DFT results

gaseous SbCl3(CO) by PBE0-D3(BJ) → Sb-Cl distance (centre to ligand) 2.340 Å, Sb-C distance (centre to ligand) 3.302 Å, intrinsic atomic orbital charge on the central Sb 1.08 e, Bader charge on the central Sb 1.62 e
gaseous SbCl2I by PBE0-D3(BJ) → Sb-Cl distance (centre to ligand) 2.340 Å, Sb-I distance (centre to ligand) 2.706 Å, intrinsic atomic orbital charge on the central Sb 0.91 e, Bader charge on the central Sb 1.41 e
gaseous SbCl2(OH) by PBE0-D3(BJ) → Sb-Cl distance (centre to ligand) 2.347 Å, Sb-O distance (centre to ligand) 1.932 Å, intrinsic atomic orbital charge on the central Sb 1.23 e, Bader charge on the central Sb 1.73 e
gaseous SbCl⁺, doublet, cation of: antimony monochloride by ωB97X-D3(BJ) → Sb-Cl distance 2.222 Å